Within rev-vdW-DF2, bond cleavage in SiHCl₃* yielding SiHCl₂* and Cl* on the Ni/Si-terminated (111) facet of NiSi decorated with Si adatoms at 2.6 nm⁻² (surface cell area 1.16 nm²) (remark: this method missed its lab check on clean surfaces' barriers; the clean surface was searched harder than the layer) is found to have a difference in gas-referenced transition-state energy between the covered and clean surfaces (covered − clean) of 0.48 eV.